First-principles data

formula & space group & case & method & remark & result \\
\hline
silver tantalate (AgTaO₃) & Pm3̄m, No. 221 & -1% (001) biaxial strain & PBE & doubtful & hole eff. mass (directional harmonic avg.) 1.587 mₑ \\
titanium tetrabromide (TiBr₄) & C2/c, No. 15 & -1.2% (001) biaxial strain & r2SCAN+D3(BJ) & - & hole eff. mass (directional harmonic avg.) 0.948 mₑ; total energy per atom referenced to zero strain 0.983 meV atom⁻¹; mean in-plane stress σ∥ (positive = tensile) -0.337 GPa \\
GeSi2N4 & R3m & - & LDA & - & hole eff. mass (directional harmonic avg.) 0.871 mₑ \\
Sc3InN4 & C2/m & - & GLLB-SC & - & hole eff. mass (directional harmonic avg.) 0.701 mₑ \\